{"compound": "Ti3Se4Te2", "space_group": "P-3m1", "system": "Sb substituting for Te, 1 in 8", "method": "PBE+D3(BJ)", "substitution energy E_sub [eV]": 0.9}
{"compound": "Cd4As2S", "space_group": "P3m1", "system": "(11-20) surface, 8.9 Å film", "method": "PBE", "remark": "doubtful: it includes the strain energy of another functional's geometry", "surface energy σ [J m-2]": 0.2}
{"compound": "tetragonal Cu2ThSi2", "space_group": "I4/mmm", "system": "substitutional La impurity at the Th site (La_Th), substitution level 1/5", "method": "r2SCAN", "lattice parameter a [Å]": 4.123, "c lattice constant [Å]": 9.775, "avg. dopant–NN distance (16 neighbors) [Å]": 3.182, "change in average atomic volume [%]": 0.554}
{"compound": "tetragonal ordered Ga0.8Al0.2N", "space_group": "I-4", "method": "PBEsol", "lattice parameter a [Å]": 7.071, "c lattice constant [Å]": 4.473, "ρ_calc [g/cm³]": 5.583, "mean NN distance [Å]": 1.918, "shortest interatomic distance [Å]": 1.892}
{"compound": "In3Al3N4P2", "space_group": "P3m1", "system": "neutral In vacancy (site 2 of 3), 36-atom cell, from the pure elements", "method": "PET-OMat-S (machine-learned potential)", "E_form [eV]": -0.5}
{"compound": "GaTe", "system": "neutral Ga vacancy (site 3 of 3) in a sheet, 36-atom cell, Te-rich", "method": "PBE", "remark": "doubtful: it includes the strain energy of another functional's geometry", "E_form [eV]": 1.7}
{"compound": "AlTi2C MAX phase", "system": "substitutional Mn impurity at the Ti site (Mn_Ti), substitution level 1/16", "method": "PET-OMat-S (machine-learned potential)", "substitution energy E_sub [eV]": 1.3}
{"compound": "ordered W0.5Mo0.5S1.5Se0.5", "system": "free-standing 2D crystal", "method": "HSE06", "calculated largest Eg near the Fermi energy [eV]": 2.135, "calculated energy gap between occupied and unoccupied states [eV]": 2.135}
{"compound": "tetragonal ordered Ge0.5Si2.5N4", "space_group": "I-4", "system": "neutral interstitial H (H_i), 56-atom supercell, elemental reference states", "method": "LDA", "remark": "doubtful: it includes the strain energy of another functional's geometry", "E_form [eV]": 2.4}
{"compound": "(110) tetragonal SiS2 surface", "space_group": "I-42d", "system": "14.0-Å-thick slab", "method": "MS2", "ionization potential (IP) [eV]": 7.0}
{"compound": "delafossite CoPdO2", "system": "substitutional Fe impurity at the Co site (Fe_Co), substitution level 1/7", "method": "r2SCAN+rVV10", "DOS near EF (about ±0.4 eV) [states/eV per atom]": 0.195, "spin polarization near EF [%]": -7.31, "total magnetization of the cell [μ_B]": 4.908, "largest local spin magnetic moment μ_spin [μ_B]": 3.809}
{"compound": "monoclinic ordered ZrSSe0.5Te0.5", "space_group": "Pm", "method": "MACE-MPA-0 (machine-learned potential)", "remark": "doubtful: it includes the strain energy of another functional's geometry", "E_f [eV per atom]": -1.3}